DFT results

compound & symmetry & system & theory & remark & result \\
\hline
CsRbSb2S4 & C2 & (100) surface, 11.8 Å film & PBEsol & - & surface energy σ 0.21 J/m² \\
ZrS$_2$I$_2$ & P$\bar{1}$, No. 2 & - & SevenNet-l3i5+D3(BJ) (machine-learned potential) & - & volume per atom 28.9 Å3/atom \\
Al2O3 & Cmc21 & (100) surface, 19.4 Å film & r2SCAN & - & IP 8.97 eV \\
Nb2CrMn & Fm-3m & (110) surface, 8.6 Å film & r2SCAN & - & net magnetic moment μ 0.59 μ_B/atom \\
TiSiO4 & P-421m & (001) surface, 17.1 Å film & r2SCAN & - & IP 5.12 eV \\
CdHg$_3$Se$_2$Te$_2$ & R3m, No. 160 & - & PBEsol & - & ΔE$_f$ -0.24 eV/atom \\
Ba$_2$CaAu intermetallic & R3m, No. 160 & - & SOGGA & - & electronic DOS in a window of about ±0.2 eV centered on the Fermi energy 1.192 states/eV per atom; ⟨v$_F$⟩ 2.176 10⁵ m/s \\
barium silver gold arsenide Ba$_2$AgAuAs$_2$ & P$\bar{6}$m2, No. 187 & - & optB88-vdW & - & electronic DOS in a window of about ±0.4 eV centered on the Fermi energy 0.113 states/eV per atom \\
titanium nickel antimonide Ti$_2$Ni$_9$Sb & P4/mmm, No. 123 & - & LDA & - & electronic DOS in a window of about ±0.4 eV centered on the Fermi energy 0.490 states/eV per atom \\
Co$_5$Ga$_4$Al intermetallic & P4/mmm, No. 123 & (1 0 1) slab, 5.6-Å-thick slab & r2SCAN & - & calculated band gap 0.00 eV \\
TaFeCo2As2 & Pmc21 & - & PBEsol & - & electronic DOS in a window of about ±0.4 eV centered on the Fermi energy 0.775 states/eV per atom; spin polarization near the Fermi level -15.75 %; maximum atom-resolved spin moment 2.245 μB \\
WMo3Fe8 & P3m1 & neutral Mo vacancy (next to 12 Fe, 3 Mo and 1 W), 36-atom cell, from the pure elements & r2SCAN & - & ΔE$_f$ 3.41 eV \\
Mo4ReS8Se2 & Cm & free-standing 2D crystal, 1L & r2SCAN+D3(BJ)+SOC & - & electron work function 4.17 eV \\
Rb2VCl3F & Immm & - & PBEsol & not the ground state & elastic Debye temperature θ$_D$ 227.7 K \\
TaWCr$_2$ intermetallic & Fm$\bar{3}$m, No. 225 & neutral vacant Ta site, 32-atom supercell & r2SCAN & - & electronic DOS in a window of about ±0.4 eV centered on the Fermi energy 0.774 states/eV per atom \\
lanthanum yttrium oxide LaYO$_3$ & P3m1, No. 156 & neutral vacant La site, pure-element reservoirs, 30-atom supercell & MACE-MPA-0+D3(BJ) (machine-learned potential) & - & ΔE$_f$ 11.95 eV \\
PbGeSi16C2 & Cm & - & SevenNet-0 (machine-learned potential) & - & arithmetic mean of the Voigt and Reuss shear moduli 27.34 GPa; Young's modulus (Voigt–Reuss–Hill average) 73.01 GPa; maximum phonon frequency at Γ (simulation cell) 718.1 cm⁻¹; Poisson's ratio (Hill) 0.335; longitudinal sound velocity v$_l$ (polycrystalline) 5.870 km/s; transverse elastic wave velocity in the polycrystal 2.924 km/s \\
InCuHfSeS$_2$ & P2$_1$/m, No. 11 & - & r2SCAN & - & crystallographic density D$_x$ 6.042 g/cm3; mean distance to the closest neighbouring atom 2.543 Å; unit-cell edge length a 8.760 Å; lattice parameter b 3.748 Å; c-axis length 8.925 Å; conventional-cell β 110.3 ° \\
Nb6RuAu & Pm-3 & neutral Ru vacancy, 32-atom cell & HSE06 & - & electronic DOS in a window of about ±0.4 eV centered on the Fermi energy 0.730 states/eV per atom \\
Mo$_3$Al$_8$ intermetallic & C2/m, No. 12 & (1 0 0) slab, 9.0-Å-thick slab & MGGAC & - & electron work function 4.14 eV \\
HfCuGeSi & P4/nmm, No. 129 & (1 0 1) slab, 10.3-Å-thick slab & HSE06 & - & calculated band gap 0.00 eV \\
Cd3Zn2S2Te3 & Cm & neutral S-on-Te antisite (next to 4 Cd), 30-atom cell, from the pure elements & LDA & doubtful: it includes the strain energy of another functional's geometry & ΔE$_f$ -0.75 eV \\
Zn2Si2PSb3 & C2 & - & PET-MAD-S 1.6+D3(BJ) (machine-learned potential) & - & bulk modulus 62 GPa \\
indium lead fluoride In$_2$PbF$_4$ & I4/mmm, No. 139 & 2D sheet, 4L & LDA & - & cleaving energy 0.48 J/m² \\
hafnium vanadium nitride Hf$_2$VN$_3$ & P$\bar{3}$m1, No. 164 & (10$\bar{1}$0) slab, 5.4-Å-thick slab & optB88-vdW & doubtful & electron work function 3.94 eV \\
YSnSe2O & Cmme & Gd substituting for Y, 1 in 6 & rVV10 & - & electronic DOS in a window of about ±0.4 eV centered on the Fermi energy 0.227 states/eV per atom; spin polarization near the Fermi level 0.62 %; net μ$_{spin}$ per cell 6.997 μB; maximum atom-resolved spin moment 6.854 μB \\
magnesium platinum gallium oxide Mg$_2$PtGaO$_6$ & R3, No. 146 & neutral vacant O site (site 1 of 2), 40-atom supercell & HSE06 & doubtful: the run may have ended in a false, metastable or unconverged electronic or spin state & electronic DOS in a window of about ±0.4 eV centered on the Fermi energy 0.282 states/eV per atom \\
scandium telluride Sc$_2$Te$_3$ & C2/m, No. 12 & (0 1 0) slab, 12.2-Å-thick slab & LDA & - & IP 5.01 eV \\
Hf$_3$Zr$_3$VBi$_2$ intermetallic & P31m, No. 157 & Ta on the Zr site, 1 in every 9 substituted & r2SCAN & - & substitutional energy 1.53 eV \\
Mg7PdC4 & Immm & close pair & HSE06 & doubtful: it includes the strain energy of another functional's geometry & pair interaction energy E$_{int}$ (negative values indicate attraction) -0.343 eV \\
Ag2CdSiS4 & Pmn21 & Pb substituting for Ag, 1 in 8 & PBEsol & - & substitutional energy 1.12 eV \\
Ga$_2$S$_2$Te & R$\bar{3}$m, No. 166 & 2D sheet, 2L & r2SCAN-L & - & electron work function 5.33 eV \\